DFT results

| crystal | symmetry | case | theory | remark | result | observed |
|---|---|---|---|---|---|---|
| YPd₃Al₂ | P6/mmm, hexagonal | - | WC | - | density of states within about 0.2 eV of the Fermi level 0.492 states/eV per atom | - |
| MgZrRuRh | F4̄3m, cubic | - | r²SCAN | - | lattice constant a 6.356 Å; density 8.264 g/cm³; mean distance to the nearest neighbour 2.752 Å | - |
| wurtsalt ZnZrN2 | P3m1 | +3% biaxial strain in the (0001) plane, other dimensions held | r²SCAN | - | mean distance to the nearest neighbour 2.075 Å; shortest distance from Zr to its first shell of neighbours 2.169 Å; longest distance from Zr to its first shell of neighbours 2.376 Å | - |
| FrLiHgTeSe | C222₁, orthorhombic | - | r²SCAN | doubtful | mean electronic relative permittivity 6.230; long-wavelength refractive index (mean over directions) 2.496 | - |
| Sb₅AsP₆ | P31m, trigonal | - | HSE06+D3(BJ) | - | theoretical band gap 0.0 eV | - |
| LaYCu₂Ga₂ | P3̄m1, trigonal | lattice fixed to that of LaYCu₂Si₂ | GGA-PBEsol | - | resistivity times mean free path, ρλ (along c) 12.15 10⁻¹⁶ Ω m² | - |
| BaCaO₂ | P4/mmm, tetragonal | - | SCAN+rVV10 | - | theoretical smallest direct gap 2.417 eV | - |
| CdO | F4̄3m, cubic | - | M06-SX | - | theoretical band gap 1.1 eV | CdO (Fm-3m): optical gap 2.3 eV |